{"formula": "Na2MnH2O", "sg": "Cc", "xc": "hybrid DFT (HSE06)", "calculated band gap [eV]": 3.22}
{"formula": "rock-salt PbTe", "sg": "Fm-3m", "experiment": "density = 8242 kg/m³ (cubic, 300 K), cohesive energy = 465 kJ/mol (heats of formation)", "xc": "r2SCAN+rVV10", "D_calc [g/cm^3]": 8.13, "energy relative to the most stable decomposition products [meV per atom]": -282, "cohesion energy [eV/atom]": 3.29}